We ran HSE06 ΔSCF on r²SCAN+rVV10 geometries on an Al atom (bonded to C and 2 Cl, and to 3 O of the surface) of intact adsorbed AlMeCl2 on bare (0001) surface of α-Al2O3 (coverage 0.73 per nm²) (remark: its lab check passed, but had no case like this; its calibration, in a metal, may not carry over) and found that its binding energy Eb of the aluminum 2p3/2 level with respect to the vacuum level of the surface without adsorbates (calibrated to one measured line) is 80.27 eV.